crystal & system & functional & remark & result \\
\hline
amorphous InGaO_x (In/Ga = 1/2) & O atom (neighbours In at 1.99 Å (which has 4 O), In at 2.02 Å (5 O), Ga at 2.05 Å (5 O); 2.85 Å from the defect) at an O vacancy (charge +2; the missing O was bonded to 1 In and 2 Ga; nearest metals Ga at 2.4 Å, In at 2.5 Å, Ga at 2.5 Å, In at 3.1 Å and Ga at 3.6 Å), 1 eV broadening, energies calibrated against the measured ZnO peak & r2SCAN with a full core hole & such values missed their lab check; a learned potential made the glass; includes a lasting rearrangement of the glass & rising-edge energy at 0.25 Mb in the O K-edge absorption spectrum 530.62 eV; E_centroid (O K-edge XAS, 528–548 eV) 538.77 eV; energy of the 1st of 5 peaks in the oxygen K-edge X-ray absorption spectrum 533.4 eV; E_peak (O K-edge XAS, 2nd of 5 peaks) 536.3 eV; O K-edge photoabsorption peak location (no. 3 of 5) 538.4 eV; O K-edge NEXAFS peak position (4th of 5) 540.3 eV \\
non-crystalline In–Ga–Zn oxide with [In]:[Ga]:[Zn] = 1:1:2 & O atom (neighbours Ga at 1.89 Å (which has 5 O), Zn at 2.05 Å (4 O), Zn at 2.15 Å (4 O), In at 2.16 Å (5 O)), no defects, quench #5, broadening = 1 eV, energy calibrated to expt. ZnO peak & r2SCAN with a full core hole & such values missed their lab check; a learned potential made the glass & rising-edge energy at 0.25 Mb in the O K-edge absorption spectrum 532.32 eV; E_centroid (O K-edge XAS, 528–548 eV) 538.20 eV; energy of the 1st of 2 peaks in the oxygen K-edge X-ray absorption spectrum 534.0 eV; E_peak (O K-edge XAS, 2nd of 2 peaks) 539.3 eV \\
amorphous InGaO_x (In/Ga = 1/5) & O atom (neighbours Ga at 1.82 Å (which has 4 O), Ga at 1.86 Å (4 O), In at 2.23 Å (6 O)), no defects, quench #3, broadening = 1 eV, energy calibrated to expt. ZnO peak & LAK with a full core hole on r2SCAN geometries & such values missed their lab check; a learned potential made the glass & rising-edge energy at 0.25 Mb in the O K-edge absorption spectrum 532.70 eV; E_centroid (O K-edge XAS, 528–548 eV) 538.53 eV; energy of the 1st of 2 peaks in the oxygen K-edge X-ray absorption spectrum 534.7 eV; E_peak (O K-edge XAS, 2nd of 2 peaks) 537.8 eV \\
amorphous GaZnO_x (Ga/Zn = 1/5) & O atom (neighbours Ga at 1.84 Å (which has 4 O), Zn at 1.90 Å (3 O), Zn at 1.95 Å (4 O); 2.86 Å from the defect) at an O vacancy (charge 0; the missing O was bonded to 4 Zn; nearest metals Zn at 1.6 Å, Zn at 1.7 Å, Zn at 1.7 Å, Zn at 2.0 Å and Zn at 3.1 Å), 1 eV broadening, energies calibrated against the measured ZnO peak & r2SCAN with a full core hole & such values missed their lab check; a learned potential made the glass & rising-edge energy at 0.25 Mb in the O K-edge absorption spectrum 531.75 eV; E_centroid (O K-edge XAS, 528–548 eV) 538.73 eV; energy of the 1st of 2 peaks in the oxygen K-edge X-ray absorption spectrum 536.2 eV; E_peak (O K-edge XAS, 2nd of 2 peaks) 543.1 eV \\
amorphous In-Ga-Zn oxide (In:Ga:Zn = 2:1:3) & O atom (neighbours Zn at 1.98 Å (which has 4 O), In at 2.15 Å (5 O), In at 2.20 Å (5 O), In at 2.27 Å (6 O)), defect-free, quenched sample 5, 1 eV broadening, energy scale calibrated to ZnO's measured peak & LAK with a full core hole on r2SCAN geometries & such values missed their lab check; a learned potential made the glass & rising-edge energy at 0.25 Mb in the O K-edge absorption spectrum 531.71 eV; E_centroid (O K-edge XAS, 528–548 eV) 538.43 eV; energy of the 1st of 3 peaks in the oxygen K-edge X-ray absorption spectrum 533.3 eV; E_peak (O K-edge XAS, 2nd of 3 peaks) 538.0 eV; O K-edge photoabsorption peak location (no. 3 of 3) 543.5 eV \\
a-InGaZnO4 at a low density of 5.53 g/cm³ & O atom (neighbours Ga at 1.80 Å (which has 4 O), In at 2.13 Å (5 O), In at 2.20 Å (5 O); 2.74 Å from the defect) at an O vacancy (charge 0; the missing O was bonded to 2 In and 2 Ga; nearest metals Ga at 1.8 Å, In at 1.9 Å, Ga at 2.4 Å, In at 2.6 Å and Ga at 3.4 Å), 1 eV broadening, energies calibrated against the measured ZnO peak & r2SCAN with a full core hole & such values missed their lab check; a learned potential made the glass & rising-edge energy at 0.25 Mb in the O K-edge absorption spectrum 531.99 eV; E_centroid (O K-edge XAS, 528–548 eV) 538.26 eV; energy of the 1st of 3 peaks in the oxygen K-edge X-ray absorption spectrum 533.1 eV; E_peak (O K-edge XAS, 2nd of 3 peaks) 535.8 eV; O K-edge photoabsorption peak location (no. 3 of 3) 543.8 eV \\
amorphous GaZnO_x (Ga/Zn = 1/1) & O atom (neighbours Ga at 1.90 Å (which has 4 O), Zn at 1.99 Å (4 O), Zn at 2.15 Å (5 O), Zn at 2.21 Å (4 O); 2.55 Å from the defect) at an O vacancy (charge 0; the missing O was bonded to 2 Ga and 1 Zn; nearest metals Zn at 1.5 Å, Ga at 1.6 Å, Ga at 2.5 Å, Zn at 3.0 Å and Ga at 3.3 Å), 1 eV broadening, energies calibrated against the measured ZnO peak & LAK with a full core hole on r2SCAN geometries & such values missed their lab check; a learned potential made the glass & rising-edge energy at 0.25 Mb in the O K-edge absorption spectrum 531.77 eV; E_centroid (O K-edge XAS, 528–548 eV) 538.31 eV; energy of the 1st of 3 peaks in the oxygen K-edge X-ray absorption spectrum 533.0 eV; E_peak (O K-edge XAS, 2nd of 3 peaks) 535.1 eV; O K-edge photoabsorption peak location (no. 3 of 3) 544.3 eV \\
amorphous Ga-Zn oxide (Ga:Zn = 2:1) & mean spectrum of 8 random O atoms, defect-free, quenched sample 3, 1 eV broadening, energy scale calibrated to ZnO's measured peak & LAK with a full core hole on r2SCAN geometries & such values missed their lab check; a learned potential made the glass & rising-edge energy at 0.25 Mb in the O K-edge absorption spectrum 532.57 eV; E_centroid (O K-edge XAS, 528–548 eV) 538.78 eV; O K-edge absorption peak energy (single peak) 535.1 eV \\
amorphous InZnO_x (In/Zn = 1/3) & mean spectrum of 8 random O atoms, no defects, quench #7, broadening = 1 eV, energy calibrated to expt. ZnO peak & r2SCAN with a full core hole & such values missed their lab check; a learned potential made the glass & rising-edge energy at 0.25 Mb in the O K-edge absorption spectrum 531.82 eV; E_centroid (O K-edge XAS, 528–548 eV) 538.50 eV; O K-edge absorption peak energy (single peak) 534.6 eV \\
non-crystalline In–Ga–Zn oxide with [In]:[Ga]:[Zn] = 3:2:1 & O atom (neighbours Ga at 1.80 Å (which has 5 O), Zn at 2.03 Å (5 O), In at 2.11 Å (6 O)), no defects, quench #2, broadening = 1 eV, energy calibrated to expt. ZnO peak & r2SCAN with a full core hole & such values missed their lab check; a learned potential made the glass & rising-edge energy at 0.25 Mb in the O K-edge absorption spectrum 531.94 eV; E_centroid (O K-edge XAS, 528–548 eV) 538.75 eV; energy of the 1st of 3 peaks in the oxygen K-edge X-ray absorption spectrum 534.2 eV; E_peak (O K-edge XAS, 2nd of 3 peaks) 540.4 eV; O K-edge photoabsorption peak location (no. 3 of 3) 543.3 eV \\
non-crystalline In–Ga–Zn oxide with [In]:[Ga]:[Zn] = 2:3:1 & O atom (neighbours Ga at 1.79 Å (which has 4 O), In at 2.08 Å (5 O), In at 2.11 Å (6 O)), no defects, quench #8, broadening = 1 eV, energy calibrated to expt. ZnO peak & r2SCAN with half a core hole & such values missed their lab check; a learned potential made the glass & rising-edge energy at 0.25 Mb in the O K-edge absorption spectrum 532.18 eV; E_centroid (O K-edge XAS, 528–548 eV) 538.80 eV; energy of the 1st of 3 peaks in the oxygen K-edge X-ray absorption spectrum 534.7 eV; E_peak (O K-edge XAS, 2nd of 3 peaks) 537.8 eV; O K-edge photoabsorption peak location (no. 3 of 3) 541.6 eV \\
non-crystalline In–Ga–Zn oxide with [In]:[Ga]:[Zn] = 3:1:1 & O atom (neighbours Ga at 1.86 Å (which has 4 O), In at 2.03 Å (4 O), Zn at 2.07 Å (4 O); 2.88 Å from the defect) at an O vacancy (charge +2; the missing O was bonded to 4 In; nearest metals In at 2.2 Å, In at 2.5 Å, In at 2.6 Å, In at 2.7 Å and In at 3.1 Å), 1 eV broadening, energies calibrated against the measured ZnO peak & r2SCAN with a full core hole & such values missed their lab check; a learned potential made the glass & rising-edge energy at 0.25 Mb in the O K-edge absorption spectrum 530.79 eV; E_centroid (O K-edge XAS, 528–548 eV) 538.43 eV; energy of the 1st of 4 peaks in the oxygen K-edge X-ray absorption spectrum 531.0 eV; E_peak (O K-edge XAS, 2nd of 4 peaks) 535.4 eV; O K-edge photoabsorption peak location (no. 3 of 4) 538.8 eV; O K-edge NEXAFS peak position (4th of 4) 541.5 eV \\
non-crystalline In–Ga–Zn oxide with [In]:[Ga]:[Zn] = 1:3:2 & O atom (neighbours Ga at 1.82 Å (which has 4 O), Ga at 1.88 Å (4 O), In at 2.11 Å (5 O)), no defects, quench #6, broadening = 1 eV, energy calibrated to expt. ZnO peak & r2SCAN with half a core hole & such values missed their lab check; a learned potential made the glass & rising-edge energy at 0.25 Mb in the O K-edge absorption spectrum 532.33 eV; E_centroid (O K-edge XAS, 528–548 eV) 539.26 eV; energy of the 1st of 3 peaks in the oxygen K-edge X-ray absorption spectrum 535.1 eV; E_peak (O K-edge XAS, 2nd of 3 peaks) 537.6 eV; O K-edge photoabsorption peak location (no. 3 of 3) 546.0 eV \\
non-crystalline In–Ga–Zn oxide with [In]:[Ga]:[Zn] = 2:1:2 & O atom (neighbours Ga at 1.88 Å (which has 4 O), Zn at 1.92 Å (3 O), In at 2.06 Å (4 O); 2.83 Å from the defect) at an O vacancy (charge +2; the missing O was bonded to 2 In and 1 Zn; nearest metals In at 2.2 Å, In at 2.3 Å, Zn at 2.5 Å, Zn at 2.9 Å and Ga at 3.5 Å), 1 eV broadening, energies calibrated against the measured ZnO peak & r2SCAN with a full core hole & such values missed their lab check; a learned potential made the glass & rising-edge energy at 0.25 Mb in the O K-edge absorption spectrum 532.14 eV; E_centroid (O K-edge XAS, 528–548 eV) 538.25 eV; energy of the 1st of 2 peaks in the oxygen K-edge X-ray absorption spectrum 535.6 eV; E_peak (O K-edge XAS, 2nd of 2 peaks) 545.8 eV \\
amorphous InGaO_x (In/Ga = 2/1) & O atom (neighbours Ga at 1.90 Å (which has 4 O), In at 2.12 Å (6 O), In at 2.17 Å (6 O), In at 2.26 Å (6 O)), no defects, quench #6, broadening = 1 eV, energy calibrated to expt. ZnO peak & LAK with a full core hole on r2SCAN geometries & such values missed their lab check; a learned potential made the glass & rising-edge energy at 0.25 Mb in the O K-edge absorption spectrum 532.80 eV; E_centroid (O K-edge XAS, 528–548 eV) 538.59 eV; energy of the 1st of 3 peaks in the oxygen K-edge X-ray absorption spectrum 534.4 eV; E_peak (O K-edge XAS, 2nd of 3 peaks) 538.2 eV; O K-edge photoabsorption peak location (no. 3 of 3) 543.9 eV \\
non-crystalline In–Ga–Zn oxide with [In]:[Ga]:[Zn] = 1:4:1 & O atom (neighbours Ga at 1.87 Å (which has 4 O), Ga at 1.94 Å (6 O), Zn at 1.95 Å (4 O), Zn at 2.39 Å (5 O)), no defects, quench #8, broadening = 1 eV, energy calibrated to expt. ZnO peak & r2SCAN with half a core hole & such values missed their lab check; a learned potential made the glass & rising-edge energy at 0.25 Mb in the O K-edge absorption spectrum 532.69 eV; E_centroid (O K-edge XAS, 528–548 eV) 539.22 eV; energy of the 1st of 3 peaks in the oxygen K-edge X-ray absorption spectrum 535.0 eV; E_peak (O K-edge XAS, 2nd of 3 peaks) 537.7 eV; O K-edge photoabsorption peak location (no. 3 of 3) 539.4 eV \\
non-crystalline In–Ga–Zn oxide with [In]:[Ga]:[Zn] = 1:2:1 & O atom (neighbours Ga at 1.85 Å (which has 4 O), Zn at 1.88 Å (4 O), In at 2.09 Å (5 O)), defect-free, quenched sample 8, rearranged to a lower-energy structure, broadened by 1 eV, energy axis aligned to the experimental ZnO peak & LAK with a full core hole on r2SCAN geometries & such values missed their lab check; a learned potential made the glass & rising-edge energy at 0.25 Mb in the O K-edge absorption spectrum 532.05 eV; E_centroid (O K-edge XAS, 528–548 eV) 538.40 eV; energy of the 1st of 3 peaks in the oxygen K-edge X-ray absorption spectrum 534.2 eV; E_peak (O K-edge XAS, 2nd of 3 peaks) 536.3 eV; O K-edge photoabsorption peak location (no. 3 of 3) 545.3 eV \\
amorphous GaZnO_x (Ga/Zn = 5/1) & O atom (neighbours Ga at 1.81 Å (which has 4 O), Ga at 1.92 Å (5 O), Zn at 2.02 Å (4 O)), no defects, quench #5, broadening = 1 eV, energy calibrated to expt. ZnO peak & r2SCAN with a full core hole & such values missed their lab check; a learned potential made the glass & rising-edge energy at 0.25 Mb in the O K-edge absorption spectrum 532.17 eV; E_centroid (O K-edge XAS, 528–548 eV) 538.85 eV; energy of the 1st of 3 peaks in the oxygen K-edge X-ray absorption spectrum 534.6 eV; E_peak (O K-edge XAS, 2nd of 3 peaks) 540.2 eV; O K-edge photoabsorption peak location (no. 3 of 3) 543.7 eV \\
amorphous InZnO_x (In/Zn = 2/1) & O atom (neighbours Zn at 1.98 Å (which has 4 O), In at 2.16 Å (6 O), In at 2.19 Å (6 O), In at 2.30 Å (6 O)), no defects, quench #6, broadening = 1 eV, energy calibrated to expt. ZnO peak & LAK with a full core hole on r2SCAN geometries & such values missed their lab check; a learned potential made the glass & rising-edge energy at 0.25 Mb in the O K-edge absorption spectrum 531.71 eV; E_centroid (O K-edge XAS, 528–548 eV) 538.18 eV; energy of the 1st of 4 peaks in the oxygen K-edge X-ray absorption spectrum 533.6 eV; E_peak (O K-edge XAS, 2nd of 4 peaks) 536.8 eV; O K-edge photoabsorption peak location (no. 3 of 4) 539.6 eV; O K-edge NEXAFS peak position (4th of 4) 545.1 eV \\
non-crystalline In–Ga–Zn oxide with [In]:[Ga]:[Zn] = 4:1:1 & O atom (neighbours Zn at 1.97 Å (which has 4 O), In at 2.10 Å (6 O), In at 2.11 Å (6 O), In at 2.39 Å (6 O)), defect-free, quenched sample 7, rearranged to a lower-energy structure, broadened by 1 eV, energy axis aligned to the experimental ZnO peak & r2SCAN with half a core hole & such values missed their lab check; a learned potential made the glass & rising-edge energy at 0.25 Mb in the O K-edge absorption spectrum 531.37 eV; E_centroid (O K-edge XAS, 528–548 eV) 538.71 eV; energy of the 1st of 2 peaks in the oxygen K-edge X-ray absorption spectrum 533.1 eV; E_peak (O K-edge XAS, 2nd of 2 peaks) 541.2 eV \\
amorphous In-Ga-Zn oxide (In:Ga:Zn = 2:1:1) & O atom (neighbours Zn at 2.07 Å (which has 4 O), In at 2.15 Å (5 O), In at 2.26 Å (5 O), In at 2.35 Å (6 O)), defect-free, quenched sample 5, 1 eV broadening, energy scale calibrated to ZnO's measured peak & r2SCAN with half a core hole & such values missed their lab check; a learned potential made the glass & rising-edge energy at 0.25 Mb in the O K-edge absorption spectrum 531.20 eV; E_centroid (O K-edge XAS, 528–548 eV) 538.00 eV; energy of the 1st of 4 peaks in the oxygen K-edge X-ray absorption spectrum 533.2 eV; E_peak (O K-edge XAS, 2nd of 4 peaks) 537.8 eV; O K-edge photoabsorption peak location (no. 3 of 4) 545.5 eV; O K-edge NEXAFS peak position (4th of 4) 547.4 eV \\
amorphous InZnO_x (In/Zn = 1/5) & O atom (neighbours Zn at 1.98 Å (which has 4 O), Zn at 1.98 Å (4 O), In at 2.18 Å (6 O), In at 2.18 Å (6 O)), no defects, quench #3, broadening = 1 eV, energy calibrated to expt. ZnO peak & r2SCAN with a full core hole & such values missed their lab check; a learned potential made the glass & rising-edge energy at 0.25 Mb in the O K-edge absorption spectrum 532.02 eV; E_centroid (O K-edge XAS, 528–548 eV) 538.57 eV; energy of the 1st of 3 peaks in the oxygen K-edge X-ray absorption spectrum 533.7 eV; E_peak (O K-edge XAS, 2nd of 3 peaks) 537.3 eV; O K-edge photoabsorption peak location (no. 3 of 3) 539.7 eV \\
amorphous In-Zn oxide (In:Zn = 1:2) & O atom (neighbours Zn at 1.92 Å (which has 4 O), Zn at 1.92 Å (4 O), Zn at 2.01 Å (4 O), Zn at 2.20 Å (4 O)), defect-free, quenched sample 3, 1 eV broadening, energy scale calibrated to ZnO's measured peak & LAK with a full core hole on r2SCAN geometries & such values missed their lab check; a learned potential made the glass & rising-edge energy at 0.25 Mb in the O K-edge absorption spectrum 531.75 eV; E_centroid (O K-edge XAS, 528–548 eV) 538.65 eV; O K-edge absorption peak energy (single peak) 534.3 eV \\
amorphous In-Ga-Zn oxide (In:Ga:Zn = 5:1:6) & O atom (neighbours Zn at 1.88 Å (which has 3 O), In at 2.06 Å (4 O), In at 2.12 Å (5 O); 2.43 Å from the defect) at an O vacancy (charge +2; the missing O was bonded to 3 In and 1 Ga; nearest metals In at 2.4 Å, In at 2.5 Å, Ga at 2.6 Å, In at 2.8 Å and Zn at 3.4 Å), 1 eV broadening, energy scale calibrated to ZnO's measured peak & r2SCAN with a full core hole & such values missed their lab check; a learned potential made the glass & rising-edge energy at 0.25 Mb in the O K-edge absorption spectrum 531.37 eV; E_centroid (O K-edge XAS, 528–548 eV) 538.44 eV; energy of the 1st of 4 peaks in the oxygen K-edge X-ray absorption spectrum 533.4 eV; E_peak (O K-edge XAS, 2nd of 4 peaks) 538.5 eV; O K-edge photoabsorption peak location (no. 3 of 4) 544.0 eV; O K-edge NEXAFS peak position (4th of 4) 546.8 eV \\
non-crystalline In–Ga–Zn oxide with [In]:[Ga]:[Zn] = 3:1:2 & O atom (neighbours In at 2.09 Å (which has 6 O), Zn at 2.15 Å (5 O), In at 2.21 Å (6 O), In at 2.29 Å (6 O)), no defects, quench #7, broadening = 1 eV, energy calibrated to expt. ZnO peak & r2SCAN with a full core hole & such values missed their lab check; a learned potential made the glass & rising-edge energy at 0.25 Mb in the O K-edge absorption spectrum 531.42 eV; E_centroid (O K-edge XAS, 528–548 eV) 538.22 eV; energy of the 1st of 2 peaks in the oxygen K-edge X-ray absorption spectrum 533.6 eV; E_peak (O K-edge XAS, 2nd of 2 peaks) 537.8 eV \\
amorphous Ga-Zn oxide (Ga:Zn = 1:2) & O atom (neighbours Ga at 1.87 Å (which has 4 O), Zn at 1.98 Å (4 O), Zn at 2.00 Å (4 O), Zn at 2.09 Å (4 O)), defect-free, quenched sample 2, 1 eV broadening, energy scale calibrated to ZnO's measured peak & r2SCAN with a full core hole & such values missed their lab check; a learned potential made the glass & rising-edge energy at 0.25 Mb in the O K-edge absorption spectrum 532.63 eV; E_centroid (O K-edge XAS, 528–548 eV) 538.52 eV; energy of the 1st of 2 peaks in the oxygen K-edge X-ray absorption spectrum 534.3 eV; E_peak (O K-edge XAS, 2nd of 2 peaks) 537.4 eV \\
amorphous InGaO_x (In/Ga = 3/1) & O atom (neighbours Ga at 2.02 Å (which has 5 O), In at 2.19 Å (5 O), In at 2.30 Å (6 O), In at 2.37 Å (6 O)), no defects, quench #6, broadening = 1 eV, energy calibrated to expt. ZnO peak & r2SCAN with half a core hole & such values missed their lab check; a learned potential made the glass & rising-edge energy at 0.25 Mb in the O K-edge absorption spectrum 531.36 eV; E_centroid (O K-edge XAS, 528–548 eV) 538.40 eV; energy of the 1st of 4 peaks in the oxygen K-edge X-ray absorption spectrum 533.2 eV; E_peak (O K-edge XAS, 2nd of 4 peaks) 536.5 eV; O K-edge photoabsorption peak location (no. 3 of 4) 541.7 eV; O K-edge NEXAFS peak position (4th of 4) 545.2 eV \\